DFT results

CaS₂ [I4/mcm] by rMS-RPBEl -> E_form -1.31 eV/atom
NbCoIrSi₂ [I-4m2] by WC -> electronic density of states near the Fermi level (within about 0.2 eV) 0.453 states/eV per atom